Computed values

Formula, Case, Theory, Remark, "Infrared intensity (per cell, field normal to the surface) [km/mol]"
α-cristobalite SiO2(101) with 4.9 single silanols per nm², "band of the C-C stretch of CH3 bonded to C (mixed with the N-C stretch of CH3 bonded to N; the higher in wavenumber of 2 such; 3 modes per cell) at the reacting site after the step O-H* + Hf(NEtMe)4 → O-Hf(NEtMe)3* + HNEtMe, 1.6 nm² cell", r2SCAN+rVV10, not checked against measurements; the product may have lower forms, 210